Computed values

When BaCu2SbAs (P4/nmm) is calculated with DFT (r2SCAN), the states at the Fermi level is 0.38 per eV per atom.
When Mo2TeSe2S (P3m1) is calculated with r2SCAN+rVV10, the shear modulus is 33.7 GPa, the Young's modulus is 82.6 GPa, the Poisson ratio is 0.23, the density is 6.69 g/cm³, the hydrostatic bulk modulus is 39.4 GPa and the universal anisotropy index is 3.4.
When Ba2C2At (C2/c) is calculated with r2SCAN+rVV10, the plasma frequency is 2.26 eV, the rms Fermi velocity is 3.30 ×10⁵ m/s, the resistivity times mean free path is 34.2 ×10⁻¹⁶ Ω m², the lowest plasma frequency is 1.29 eV, the highest plasma frequency is 2.75 eV and the resistivity times mean free path along best axis is 24.9 ×10⁻¹⁶ Ω m².
When Ca2Au (C2/m) is calculated with DFT (r2SCAN), the daylight through a 10 nm film is 55 %, the width of hyperbolic range is 0.00 eV and the mean interband ε2 from 800 to 2500 nm is 32.
When CuAm2(SO4)2(TeO3)2 (P-1) is calculated with DFT (r2SCAN), the magnetisation is 0.43 T.
We ran DFT (r2SCAN) on LaFeSn2 (P-1) and found that its elastic constant (C24) is -4.3 GPa, its elastic constant (C25) is -0.6 GPa, its elastic constant (C26) is -1.2 GPa, its elastic constant (C34) is -8.3 GPa, its elastic constant (C35) is -1.2 GPa and its elastic constant (C36) is -0.6 GPa.
We ran hybrid DFT (HSE06) on Li2PaTe3 (C2/m) and found that its theoretical least direct gap is 1.93 eV.
We ran r2SCAN+rVV10 on BaCaIn2I6 (R3) and found that its band centre from the valence band top (filled shells, I 5p) is -2.11 eV.
We ran DFT (r2SCAN) on Ta4Ge2C (Pbam) and found that its interband ε2 (0.5 eV) is 42, its interband ε2 (0.75 eV) is 32, its interband ε2 (1 eV) is 28, its interband ε2 (1.25 eV) is 26, its interband ε2 (1.5 eV) is 23 and its interband ε2 (2 eV) is 21.
We ran DFT (r2SCAN) on Li5Sr2Ag5 (Pmmm) and found that its volume is 21.6 Å³ per atom.
We ran DFT (r2SCAN) on ordered Hf0.5Ti0.5P (P-6m2) and found that its interband ε2 (3 eV) is 11 and its interband ε2 (5 eV) is 9.4.
We ran DFT (r2SCAN) on YPtAgAu (F-43m) and found that its absorption of a small sphere in water (400 to 700 nm) is 28 μm²/μm³ and its absorption of a small sphere in water (700 to 1350 nm) is 2.5 μm²/μm³.
When Ba2BiFeO5 (Cmc2_1) is calculated with r2SCAN+U, the electron mass (along a) is 11 m_e and the electron mass (along b) is 20 m_e.
We ran DFT (r2SCAN) on NaBe4SbO7 (P6_3mc) and found that its electrons per atom (filled shells, Sb 5s) is 0.7, its band centre from the valence band top (filled shells, Sb 5s) is -8.18 eV, its electrons per atom (filled shells, Sb 5p) is 1.1, its band centre from the valence band top (filled shells, Sb 5p) is -4.82 eV, its electrons per atom (filled shells, O 2p) is 5.1 and its band centre from the valence band top (filled shells, O 2p) is -2.66 eV.
We ran DFT (r2SCAN) on NbFeOsGa (F-43m) and found that its formation energy is -0.19 eV per atom.
When ZrPdSn (Pnma) is calculated with DFT (r2SCAN), the interband ε2 (0.5 eV) is 46, the interband ε2 (0.75 eV) is 38, the interband ε2 (1 eV) is 39, the interband ε2 (1.25 eV) is 34, the interband ε2 (1.5 eV) is 25 and the interband ε2 (2 eV) is 19.